Computed values

gaseous Mn(CO)5, name: pentacarbonylmanganese by binary-encounter-Bethe (BEB) theory on Hartree-Fock orbitals with an ωB97M-V threshold (remark: not checked against measurements; its ionization threshold is unsure; Hartree-Fock's electronic state may differ from DFT's) => total electron-impact ionization cross section at 8 eV 0.0472 Å², total electron-impact ionization cross section at 10 eV 0.273 Å², total electron-impact ionization cross section at 12 eV 0.618 Å², total electron-impact ionization cross section at 15 eV 1.14 Å², total electron-impact ionization cross section at 20 eV 2.77 Å², total electron-impact ionization cross section at 30 eV 7.49 Å²
monoclinic GaInO₄Zn (space group P2/m), technetium substitutional on gallium, ordered-cation model, N↑ − N↓ equivalent to 2 μB at q = +2 and 3 μB at q = +1 by HSE (remark: such values missed their lab check) => relaxation energy (charge +2, from the geometry of charge +1) 1.34 eV, Huang Rhys factor (charge +2, from the geometry of charge +1) 36, effective phonon energy (charge +2, along the +2/+1 configuration coordinate) 34 meV, effective phonon energy (charge +1, along the +2/+1 configuration coordinate) 33 meV, emission width at 0 K (hole capture at charge +1) 0.52 eV